Relaxed structures from a DFT study of the reaction O-H* + InMe2(dmp) → O-InMe(dmp)* + CH4 (first ligand exchange; dmp = 3-dimethylaminopropyl) on hydroxylated rutile SnO2(110), with 4.7 terminal OH and 4.7 bridging OH per nm²

They can include metastable forms and reference structures, such as a clean host or a free molecule. Learned potentials proposed many of the starting structures, and made any amorphous part.

A slab (C6H38InNO108Sn48), relaxed in r2SCAN+rVV10 with the first 90 atoms held:
202
Lattice="11.7086 0 0 4.0184 10.9974 0 0 0 35" pbc="T T F"
H 0.828 0.143 6.003
H 3.453 1.976 6.006
H 6.062 3.806 6
H 8.692 5.643 6.003
H 11.317 7.475 6.007
H 13.927 9.304 6.001
O 2.922 1.295 6.444
O 5.537 3.125 6.444
O 8.164 4.962 6.444
O 10.786 6.794 6.445
O 13.402 8.622 6.445
O 4.319 10.459 6.444
H 6.565 1.755 6.693
H 9.187 3.588 6.692
H 11.807 5.422 6.694
H 2.718 7.256 6.695
H 5.341 9.089 6.694
H 7.963 10.921 6.693
O 7.095 1.01 7.107
O 9.716 2.843 7.107
O 12.337 4.676 7.109
O 3.249 6.51 7.108
O 5.871 8.343 7.108
O 8.492 10.176 7.108
O 9.669 0.12 8.24
O 12.29 1.953 8.241
O 3.202 3.786 8.242
O 5.824 5.619 8.24
O 8.445 7.452 8.241
O 11.066 9.284 8.242
Sn 2.659 1.777 8.392
Sn 5.279 3.61 8.392
Sn 7.901 5.443 8.391
Sn 10.522 7.275 8.392
Sn 13.143 9.109 8.392
Sn 4.056 10.942 8.392
Sn 8.5 1.793 8.464
Sn 11.122 3.626 8.466
Sn 2.034 5.459 8.466
Sn 4.655 7.292 8.465
Sn 7.277 9.125 8.466
Sn 9.898 10.958 8.466
O 4.719 1.633 8.638
O 7.339 3.466 8.635
O 9.961 5.299 8.638
O 12.582 7.132 8.639
O 3.494 8.965 8.635
O 6.116 10.798 8.637
O 7.262 0.776 9.745
O 9.883 2.609 9.745
O 12.504 4.442 9.746
O 3.417 6.274 9.745
O 6.038 8.107 9.745
O 8.659 9.94 9.746
O 11.658 0.071 10.449
O 2.571 1.904 10.45
O 5.192 3.738 10.449
O 7.813 5.571 10.449
O 10.434 7.403 10.45
O 13.055 9.236 10.45
Sn 1.314 0.911 11.747
O 5.114 1.058 11.712
Sn 3.936 2.744 11.747
O 7.735 2.891 11.712
Sn 6.556 4.577 11.747
O 10.356 4.724 11.713
Sn 9.178 6.41 11.747
O 12.977 6.557 11.713
Sn 11.799 8.243 11.747
O 3.89 8.39 11.713
Sn 14.42 10.076 11.748
O 6.511 10.223 11.714
Sn 7.173 0.905 11.802
Sn 9.794 2.737 11.802
Sn 12.415 4.57 11.802
Sn 3.328 6.403 11.802
Sn 5.949 8.236 11.802
Sn 8.57 10.069 11.802
O 9.226 0.759 11.857
O 11.847 2.592 11.857
O 2.76 4.425 11.857
O 5.381 6.258 11.858
O 8.002 8.091 11.858
O 10.623 9.924 11.857
O 2.657 1.782 13.054
O 5.278 3.615 13.054
O 7.899 5.448 13.054
O 10.52 7.281 13.055
O 13.141 9.114 13.055
O 4.054 10.947 13.054
O 7.121 0.977 13.845
O 9.741 2.811 13.846
O 12.365 4.645 13.846
O 3.281 6.469 13.848
O 5.904 8.303 13.847
O 8.524 10.135 13.846
O 9.644 0.167 15.043
O 12.257 1.995 15.038
O 5.797 5.663 15.043
O 8.419 7.496 15.047
Sn 5.844 0.014 15.148
Sn 11.697 0.017 15.112
Sn 2.599 1.847 15.112
Sn 8.467 1.846 15.15
Sn 5.227 3.684 15.095
Sn 11.086 3.677 15.147
O 3.171 3.827 15.058
Sn 7.851 5.516 15.096
Sn 4.624 7.344 15.149
Sn 10.475 7.352 15.095
Sn 13.1 9.188 15.11
O 11.046 9.332 15.057
O 4.661 1.698 15.194
O 7.287 3.53 15.184
O 9.91 5.364 15.187
Sn 13.708 5.513 15.154
O 12.535 7.201 15.189
O 3.447 9.028 15.185
Sn 7.242 9.175 15.152
O 6.064 10.857 15.183
O 7.209 0.855 16.442
O 12.449 4.51 16.442
O 8.602 10.024 16.445
O 9.831 2.685 16.451
O 3.368 6.359 16.45
O 5.978 8.192 16.455
O 5.138 3.811 17.146
O 7.762 5.637 17.147
O 10.396 7.475 17.144
O 11.617 0.128 17.171
O 2.486 1.942 17.176
O 13.053 9.313 17.177
O 12.922 6.613 18.231
O 5.061 1.118 18.255
O 7.678 2.958 18.26
O 10.306 4.789 18.269
O 6.466 10.277 18.333
Sn 3.889 2.784 18.406
Sn 6.518 4.628 18.428
Sn 9.149 6.462 18.416
Sn 11.781 8.295 18.414
O 3.864 8.442 18.352
Sn 1.245 0.933 18.513
Sn 7.119 0.981 18.492
Sn 9.74 2.81 18.505
Sn 12.365 4.642 18.492
Sn 3.279 6.465 18.502
Sn 5.913 8.308 18.513
Sn 8.534 10.136 18.497
Sn 14.418 10.137 18.503
O 2.727 4.456 18.629
O 7.998 8.133 18.603
O 10.616 9.968 18.635
O 9.182 0.808 18.67
O 11.809 2.648 18.692
O 5.354 6.295 18.672
O 2.699 1.76 19.8
O 5.292 3.576 19.777
O 7.919 5.436 19.784
O 10.553 7.255 19.781
O 13.173 9.035 19.82
O 4.048 10.918 19.843
H 3.223 1.035 20.231
H 5.819 2.828 20.186
H 8.463 4.687 20.183
H 11.081 6.514 20.195
H 13.693 8.254 20.192
O 6.836 1.457 20.449
O 9.403 3.324 20.449
O 2.898 6.846 20.447
O 12.133 5.137 20.452
O 5.916 8.584 20.533
O 8.364 10.589 20.46
H 8.732 2.721 20.802
H 2.275 6.174 20.77
H 6.264 0.787 20.853
H 11.624 4.453 20.908
H 7.876 9.879 20.899
H 5.688 7.752 20.969
H 12.992 10.84 21.371
H 9.777 1.391 21.679
In 4.676 10.143 21.854
C 9.303 0.53 22.146
H 1.661 1.702 22.2
H 3.007 0.561 22.318
H 3.753 7.588 22.338
C 1.961 0.724 22.575
H 8.425 0.865 22.716
H 13.26 9.101 22.731
C 4.158 8.35 23.002
N 14.301 10.874 23.009
H 5.094 7.971 23.424
H 11.091 1.701 23.649
C 13.765 9.614 23.554
H 1.882 0.725 23.664
C 10.667 0.796 24.082
C 14.869 8.713 24.095
H 13.01 9.837 24.323
H 14.39 7.823 24.519
H 11.415 0.342 24.729
H 9.792 1.068 24.69
H 3.663 9.207 24.933

A slab (C6H38InNO108Sn48), relaxed in r2SCAN+rVV10 with the first 90 atoms held:
202
Lattice="11.7086 0 0 4.0184 10.9974 0 0 0 35" pbc="T T F"
H 0.828 0.143 6.003
H 3.453 1.976 6.006
H 6.062 3.806 6
H 8.692 5.643 6.003
H 11.317 7.475 6.007
H 13.927 9.304 6.001
O 2.922 1.295 6.444
O 5.537 3.125 6.444
O 8.164 4.962 6.444
O 10.786 6.794 6.445
O 13.402 8.622 6.445
O 4.319 10.459 6.444
H 6.565 1.755 6.693
H 9.187 3.588 6.692
H 11.807 5.422 6.694
H 2.718 7.256 6.695
H 5.341 9.089 6.694
H 7.963 10.921 6.693
O 7.095 1.01 7.107
O 9.716 2.843 7.107
O 12.337 4.676 7.109
O 3.249 6.51 7.108
O 5.871 8.343 7.108
O 8.492 10.176 7.108
O 9.669 0.12 8.24
O 12.29 1.953 8.241
O 3.202 3.786 8.242
O 5.824 5.618 8.24
O 8.445 7.452 8.241
O 11.066 9.284 8.242
Sn 2.659 1.777 8.392
Sn 5.279 3.61 8.392
Sn 7.901 5.443 8.391
Sn 10.522 7.275 8.392
Sn 13.143 9.109 8.392
Sn 4.056 10.942 8.392
Sn 8.5 1.793 8.464
Sn 11.122 3.626 8.466
Sn 2.034 5.459 8.466
Sn 4.655 7.292 8.465
Sn 7.277 9.125 8.466
Sn 9.898 10.958 8.466
O 4.719 1.633 8.638
O 7.339 3.466 8.635
O 9.961 5.299 8.638
O 12.582 7.132 8.638
O 3.494 8.965 8.635
O 6.116 10.798 8.637
O 7.262 0.776 9.745
O 9.883 2.609 9.745
O 12.504 4.442 9.746
O 3.417 6.274 9.746
O 6.038 8.107 9.745
O 8.659 9.94 9.746
O 11.658 0.071 10.449
O 2.571 1.904 10.45
O 5.192 3.738 10.449
O 7.813 5.57 10.449
O 10.434 7.403 10.45
O 13.056 9.236 10.45
Sn 1.314 0.911 11.747
O 5.114 1.058 11.712
Sn 3.936 2.744 11.747
O 7.735 2.891 11.712
Sn 6.556 4.577 11.747
O 10.356 4.724 11.713
Sn 9.178 6.41 11.747
O 12.977 6.557 11.713
Sn 11.799 8.243 11.747
O 3.89 8.39 11.713
Sn 14.42 10.076 11.748
O 6.511 10.223 11.714
Sn 7.173 0.904 11.802
Sn 9.794 2.737 11.802
Sn 12.415 4.57 11.802
Sn 3.328 6.403 11.802
Sn 5.949 8.236 11.802
Sn 8.57 10.069 11.802
O 9.226 0.759 11.857
O 11.847 2.592 11.857
O 2.76 4.425 11.858
O 5.381 6.258 11.858
O 8.002 8.091 11.858
O 10.623 9.924 11.857
O 2.657 1.782 13.054
O 5.278 3.615 13.054
O 7.899 5.448 13.054
O 10.52 7.28 13.054
O 13.141 9.114 13.054
O 4.054 10.947 13.054
O 7.118 0.98 13.847
O 9.739 2.814 13.847
O 12.36 4.647 13.844
O 3.282 6.47 13.844
O 5.907 8.302 13.848
O 8.527 10.133 13.849
O 9.638 0.166 15.031
O 12.262 2.004 15.031
O 5.795 5.661 15.046
Sn 11.695 0.02 15.099
Sn 2.601 1.846 15.111
Sn 5.226 3.682 15.098
O 3.171 3.826 15.054
Sn 7.85 5.517 15.097
Sn 13.708 5.511 15.138
Sn 4.624 7.345 15.145
Sn 10.474 7.353 15.097
O 8.419 7.496 15.052
Sn 13.1 9.189 15.112
O 11.047 9.33 15.06
Sn 5.845 0.013 15.153
O 4.661 1.697 15.198
Sn 8.465 1.845 15.153
O 7.285 3.532 15.194
Sn 11.085 3.678 15.152
O 9.909 5.366 15.192
O 12.535 7.201 15.2
O 3.446 9.023 15.175
Sn 7.242 9.177 15.158
O 6.068 10.859 15.173
O 7.205 0.856 16.449
O 12.449 4.537 16.444
O 3.367 6.346 16.44
O 9.827 2.692 16.451
O 5.979 8.18 16.459
O 8.612 10.007 16.452
O 11.615 0.132 17.124
O 2.494 1.95 17.176
O 5.132 3.812 17.156
O 7.757 5.649 17.153
O 10.397 7.473 17.156
O 13.049 9.317 17.182
O 5.061 1.115 18.262
O 7.685 2.958 18.275
O 10.305 4.794 18.274
O 12.949 6.628 18.32
O 3.832 8.416 18.326
O 6.477 10.27 18.277
Sn 3.888 2.775 18.422
Sn 6.525 4.617 18.426
Sn 9.147 6.462 18.428
Sn 11.779 8.309 18.42
Sn 1.243 0.929 18.496
Sn 7.121 0.979 18.506
Sn 9.752 2.804 18.51
Sn 12.364 4.643 18.491
Sn 3.294 6.453 18.48
Sn 5.895 8.309 18.518
Sn 8.522 10.135 18.506
Sn 14.432 10.16 18.495
O 11.821 2.66 18.646
O 10.598 9.966 18.65
O 9.177 0.815 18.656
O 2.734 4.464 18.656
O 5.36 6.29 18.69
O 7.974 8.122 18.682
O 2.694 1.755 19.815
O 5.299 3.565 19.79
O 7.939 5.402 19.783
O 10.557 7.257 19.79
O 13.133 9.11 19.823
O 4.087 10.906 19.763
H 3.223 1.015 20.225
H 5.831 2.81 20.19
H 8.469 4.656 20.196
H 11.083 6.513 20.197
H 13.629 8.401 20.281
O 6.828 1.448 20.461
O 9.5 3.302 20.465
O 12.122 5.101 20.461
O 3.017 6.76 20.523
O 5.624 8.658 20.52
H 5.117 9.504 20.479
O 8.301 10.61 20.468
H 2.335 6.135 20.821
H 6.265 0.769 20.861
H 8.991 2.61 20.91
H 11.547 4.429 20.86
H 7.795 9.914 20.909
H 6.006 5.456 21.36
In 4.472 7.447 22.126
H 15.124 9.963 22.106
C 5.963 5.909 22.349
H 3.817 4.139 22.406
H 13.409 4.953 22.444
H 6.944 6.345 22.537
C 3.355 9.147 22.828
H 14.015 8.868 22.952
H 6.116 3.918 23.201
C 4.095 4.54 23.387
C 5.586 4.86 23.389
C 13.56 5.421 23.416
H 12.969 6.338 23.456
N 3.263 5.733 23.613
H 3.732 9.504 23.788
H 3.86 3.77 24.14
H 13.187 4.731 24.188
H 5.894 5.176 24.39
C 3.46 6.286 24.951
H 4.485 6.635 25.077
H 2.792 7.137 25.087
H 3.247 5.54 25.731

A slab (C6H38InNO108Sn48), relaxed in r2SCAN+rVV10 with the first 90 atoms held:
202
Lattice="11.7086 0 0 4.0184 10.9974 0 0 0 35" pbc="T T F"
H 0.828 0.143 6.003
H 3.453 1.976 6.006
H 6.062 3.806 6
H 8.692 5.643 6.003
H 11.317 7.475 6.007
H 13.927 9.304 6.001
O 2.922 1.295 6.444
O 5.537 3.125 6.444
O 8.164 4.962 6.444
O 10.786 6.794 6.445
O 13.402 8.622 6.445
O 4.319 10.459 6.444
H 6.565 1.755 6.693
H 9.187 3.588 6.692
H 11.807 5.422 6.694
H 2.718 7.256 6.695
H 5.341 9.089 6.694
H 7.963 10.921 6.693
O 7.095 1.01 7.107
O 9.716 2.843 7.107
O 12.337 4.676 7.109
O 3.249 6.51 7.108
O 5.871 8.343 7.108
O 8.492 10.176 7.108
O 9.669 0.12 8.24
O 12.29 1.953 8.241
O 3.202 3.786 8.242
O 5.824 5.618 8.24
O 8.445 7.452 8.241
O 11.066 9.284 8.242
Sn 2.659 1.777 8.392
Sn 5.279 3.61 8.392
Sn 7.901 5.443 8.391
Sn 10.522 7.275 8.392
Sn 13.143 9.109 8.392
Sn 4.056 10.942 8.392
Sn 8.5 1.793 8.464
Sn 11.122 3.626 8.466
Sn 2.034 5.459 8.466
Sn 4.655 7.292 8.465
Sn 7.277 9.125 8.466
Sn 9.898 10.958 8.466
O 4.719 1.633 8.638
O 7.339 3.466 8.635
O 9.961 5.299 8.638
O 12.582 7.132 8.638
O 3.494 8.965 8.635
O 6.116 10.798 8.637
O 7.262 0.776 9.745
O 9.883 2.609 9.745
O 12.504 4.442 9.746
O 3.417 6.274 9.746
O 6.038 8.107 9.745
O 8.659 9.94 9.746
O 11.658 0.071 10.449
O 2.571 1.904 10.45
O 5.192 3.738 10.449
O 7.813 5.57 10.449
O 10.434 7.403 10.45
O 13.056 9.236 10.45
Sn 1.314 0.911 11.747
O 5.114 1.058 11.712
Sn 3.936 2.744 11.747
O 7.735 2.891 11.712
Sn 6.556 4.577 11.747
O 10.356 4.724 11.713
Sn 9.178 6.41 11.747
O 12.977 6.557 11.713
Sn 11.799 8.243 11.747
O 3.89 8.39 11.713
Sn 14.42 10.076 11.748
O 6.511 10.223 11.714
Sn 7.173 0.904 11.802
Sn 9.794 2.737 11.802
Sn 12.415 4.57 11.802
Sn 3.328 6.403 11.802
Sn 5.949 8.236 11.802
Sn 8.57 10.069 11.802
O 9.226 0.759 11.857
O 11.847 2.592 11.857
O 2.76 4.425 11.858
O 5.381 6.258 11.858
O 8.002 8.091 11.858
O 10.623 9.924 11.857
O 2.657 1.782 13.054
O 5.278 3.615 13.054
O 7.899 5.448 13.054
O 10.52 7.28 13.054
O 13.141 9.114 13.054
O 4.054 10.947 13.054
O 7.123 0.979 13.844
O 9.741 2.81 13.846
O 12.369 4.645 13.846
O 5.901 8.302 13.849
O 8.521 10.134 13.846
O 3.283 6.47 13.852
O 9.641 0.165 15.038
O 12.261 1.996 15.034
O 5.798 5.663 15.048
O 8.416 7.496 15.047
Sn 5.844 0.013 15.143
Sn 11.696 0.016 15.1
Sn 2.602 1.851 15.104
Sn 5.23 3.684 15.097
Sn 11.088 3.677 15.145
O 3.175 3.831 15.057
Sn 7.851 5.516 15.1
Sn 10.471 7.352 15.098
Sn 13.098 9.185 15.105
O 11.043 9.33 15.054
O 4.662 1.698 15.192
Sn 8.468 1.845 15.157
O 7.289 3.53 15.185
O 9.91 5.364 15.19
Sn 13.711 5.516 15.16
O 12.53 7.198 15.188
Sn 4.625 7.344 15.16
O 3.446 9.027 15.184
Sn 7.236 9.174 15.156
O 6.066 10.86 15.18
O 7.203 0.853 16.442
O 12.45 4.51 16.443
O 8.606 10.016 16.442
O 9.84 2.683 16.452
O 3.364 6.371 16.466
O 5.973 8.196 16.47
O 11.616 0.124 17.146
O 5.143 3.811 17.15
O 2.5 1.953 17.162
O 7.762 5.643 17.156
O 10.383 7.476 17.153
O 13.048 9.299 17.165
O 7.692 2.968 18.243
O 12.92 6.614 18.232
O 5.068 1.119 18.266
O 10.309 4.785 18.282
O 6.475 10.278 18.306
Sn 3.896 2.785 18.41
Sn 6.52 4.626 18.437
Sn 9.148 6.452 18.432
Sn 11.775 8.293 18.418
O 3.873 8.454 18.408
Sn 1.254 0.939 18.464
Sn 7.118 0.984 18.497
Sn 9.744 2.799 18.512
Sn 12.367 4.645 18.493
Sn 3.28 6.466 18.527
Sn 5.909 8.305 18.545
Sn 8.533 10.13 18.486
Sn 14.403 10.143 18.477
O 9.174 0.8 18.634
O 2.729 4.451 18.633
O 7.984 8.122 18.644
O 10.603 9.964 18.645
O 11.82 2.653 18.696
O 5.358 6.301 18.671
O 2.708 1.73 19.784
O 5.296 3.564 19.781
O 7.928 5.405 19.798
O 10.55 7.25 19.79
O 13.158 9.059 19.799
O 4.028 10.979 19.78
H 3.226 0.987 20.195
H 5.815 2.807 20.189
H 8.436 4.639 20.201
H 11.081 6.514 20.208
H 13.674 8.297 20.205
O 9.287 3.165 20.449
O 6.786 1.404 20.452
O 12.164 5.158 20.453
O 2.89 6.843 20.459
O 8.216 10.483 20.459
O 5.918 8.668 20.59
H 7.612 1.769 20.807
H 13.946 6.189 20.759
H 6.818 8.998 20.768
H 9.049 10.726 20.887
H 11.785 4.457 21.004
H 10.022 3.259 21.09
H 1.133 2.348 21.467
In 4.611 10.095 21.681
H 2.816 0.636 22.272
H 13.731 9.447 22.291
C 1.187 2.05 22.518
H 3.049 8.015 22.514
C 1.793 0.649 22.645
H 10.86 1.374 22.676
C 14.69 9.089 22.665
N 10.836 3.432 22.883
H 8.934 2.549 23.016
H 1.85 2.772 23.008
C 11.505 2.143 23.12
H 12.553 4.651 23.077
H 8.954 4.307 23.21
H 11.012 5.468 23.337
C 9.485 3.385 23.447
C 11.56 4.541 23.508
H 1.846 0.362 23.701
H 14.764 9.324 23.728
H 11.547 1.934 24.205
H 9.511 3.263 24.54
H 11.662 4.39 24.595
